Computed values

formula & symmetry & case & theory & remark & result \\
\hline
amorphous multicomponent oxide with In, Ga and Zn cations in a mole ratio of 3:2:1 & - & Zn atom (bonded to 4 O; 2.68 Å from the defect) at interstitial H (charge +1; as a hydroxyl; nearest metals Ga at 2.4 Å, Zn at 2.7 Å, In at 2.7 Å, Ga at 2.8 Å and In at 3.2 Å) & LAK on r2SCAN geometries & such values missed their lab check; a learned potential made the glass & quadrupole coupling C_Q of ⁶⁷Zn 22.6 MHz \\
4H-silicon carbide & - & fluorine incorporated on the carbon sublattice complexed with vanadium incorporated on the silicon sublattice, 4H polytype, charge +1, spin 3/2, on the hexagonal site of C and the quasi-cubic site of Si, about C1 symmetry, nucleus: Si with 4 C at 1.86 to 1.89 Å, 3.12 Å from the atom with the most spin & r2SCAN on HSE06 geometries & this charge is never the stable one; a state with opposed spins is lower; the ground state is unsure; the isotropic part lacks core polarization & isotropic ²⁹Si hyperfine coupling a -13.6 MHz; axial ²⁹Si hyperfine coupling b (A∥ = a + 2b) -0.62 MHz \\
[Fe(C6H15NO3)(H2O)5]³⁺ in aqueous solution & - & octahedral, sextet, ligand bound by 1 alcohol O, protonated at alcohol O ×2 and amine N; ligand, in any protonation state: triethanolamine & ωB97M-V/SMD//B3LYP-D4 with no outer waters & - & intrinsic atomic orbital charge on Fe 1.88 e; intrinsic atomic orbital charge on the triethanolamine ligand 0.68 e; mean intrinsic atomic orbital charge per water ligand 0.09 e; intrinsic atomic orbital charge on the most positive H 0.445 e; spin population on Fe 4.28 \\
2×1-reconstructed Si0.5Ge0.5(100) with one H on each dimer atom, modified by adding O at 19.6 per nm² & - & recoil ejection of H from the surface, T = 0 K, cell area A = 1.22 nm², E_recoil = 5.672 eV, outward and ⊥ surface, H bound to 1 surface O, height −0.63 Å relative to the topmost atom, single trajectory & r2SCAN molecular dynamics & - & gain in potential energy (at 1.78 fs) 2.39 eV; gain in potential energy (at 4.49 fs) 4.45 eV; gain in potential energy (at 9.72 fs) 5.06 eV; gain in potential energy (at 16.61 fs) 5.12 eV \\
amorphous multicomponent oxide with In, Ga and Zn cations in a mole ratio of 1:2:1 & - & O atom (bonded to 2 In and 2 Zn; 3.72 Å from the defect) at interstitial H (charge +1; as a hydroxyl; nearest metals Ga at 2.4 Å, Ga at 2.5 Å, In at 2.6 Å, Ga at 2.7 Å and In at 3.0 Å) & HSE06 on r2SCAN geometries & such values missed their lab check; a learned potential made the glass; the sign means little, as η is near 1 & quadrupole coupling C_Q of ¹⁷O 2.01 MHz \\
fluorine-passivated β-Ga2O3(010) with 11.6 fluorine atoms per nm² & - & ligand transfer F* + Al(CH3)3 → CH3* + AlF(CH3)2, which hands CH3 to a top Ga atom (originally bonded to 3 F and 2 O), 1.37 nm² slab cell & RPBE//r2SCAN+rVV10 & r2SCAN+rVV10 missed its lab check on barriers; a bond has opened before the start, over an unknown barrier; the saddle may be that of another motion; the surface is metastable, as it has a lower form & transition-state energy (relative to the separated reactants) -1.05 eV; reverse barrier (from the adsorbed products) 0.43 eV \\
gaseous Ga(O2CH) & - & name: (formato)gallium & binary-encounter-Bethe (BEB) theory on G0W0 levels//ωB97X-D3(BJ) & not checked against measurements & total electron-impact ionization cross section at 70 eV 8.31 Å²; total electron-impact ionization cross section at 100 eV 8.40 Å²; total electron-impact ionization cross section at 200 eV 7.20 Å²; total electron-impact ionization cross section at 500 eV 4.63 Å²; total electron-impact ionization cross section at 1000 eV 2.95 Å² \\
single Al adatom at a B-type step on Al(111) with Ti in every other edge site & - & - & transition-state theory on r2SCAN+rVV10 with PBEsol's prefactor & this method missed its lab check on barriers; the slab's magnetism may be an artefact; the added element's arrangement is assumed; the prefactor is assumed, and may be tenfold off; only a scale, as the barrier is under 3 kT & rate per path of descending the step by exchange (25 °C) 2.1e+12 s⁻¹; rate per path of descending the step by exchange (100 °C) 2.2e+12 s⁻¹; rate per path of descending the step by exchange (250 °C) 2.4e+12 s⁻¹; rate per path of descending the step by exchange (400 °C) 2.5e+12 s⁻¹ \\
tungsten carbide (WC) & P-6m2 & titanium incorporated on the tungsten sublattice & PBEsol on r2SCAN geometries & not checked against measurements; may not be converged with the cell's size & solution energy (against bulk Ti and bulk W) 0.16 eV \\
Si(100)-(2×1) with F-saturated dimers (1 F on each dimer Si) & - & one impact of a neutral 25 eV Kr atom, perpendicular incidence, path 1.31 Å from one Si lying 2.5 Å below the top and 0.63 Å from a second Si lying 3.9 Å below the top, slab temperature 0 K, depths referenced to the highest host atom, positive downward & r2SCAN molecular dynamics & one trajectory, not a mean & kinetic energy of the projectile (at 636.2 fs) 0.16 eV \\
substitutional fluorine impurity (F_O) in amorphous In-Ga-Zn-O of composition In:Ga:Zn = 3:1:2 & - & on a host O site, original nearest neighbours Zn (1.96 Å), Zn (2.05 Å), In (2.11 Å) and In (2.31 Å) & HISS & a learned potential made the glass; not checked against measurements; one site in one model & Fermi level, counted upwards from the conduction band minimum, at which the ion takes two electrons and parts into a neutral O vacancy and a distant ion (charge +1) 0.67 eV \\
amorphous Ga-Zn-O with Ga:Zn = 1:2 & - & Zn atom (with a share of the trapped electrons; neighbours O at 1.86 and 1.99 Å; nearest metal Ga at 2.37 Å; 1.39 Å from the defect) at an O vacancy (charge 0; the missing O was bonded to 1 Ga and 3 Zn; nearest metals Zn at 1.4 Å, Ga at 1.7 Å, Zn at 2.5 Å, Zn at 2.7 Å and Zn at 2.8 Å) & r2SCAN meta-GGA & a learned potential made the glass & gain of s electrons in the atom's sphere (relative to the same atom without the defect) 0.13 \\